| Crystal | System | Method | Remark | Transition-state energy referenced to the vapor-phase reactant [eV] |
|---|---|---|---|---|
| reaction Ru(cymene)(tmm)* → Ru(CH2C(CH)CH2)(cymene)* + H* on Ru(0001) precovered with 3.8 NH per nm² | 1.59 nm² cell, cymene: p-cymene, tmm: trimethylenemethane | rev-vdW-DF2 | this method missed its lab check on clean surfaces' barriers; any barrier to entering the layer is left out | -0.48 |
| surface reaction Mo(C₆H₆)₂_ads → Mo(C₆H₆)_ads + C₆H₆_ads on Mo(110) with an O precoverage of 4.6 × 10¹⁴ atoms/cm² | supercell area of 1.75 nm² | optB88-vdW//rev-vdW-DF2 | the same calculation in rev-vdW-DF2 missed its lab check on clean surfaces' barriers; the path may rise further; any barrier to entering the layer is left out; only an estimate, as no saddle converged | -0.97 |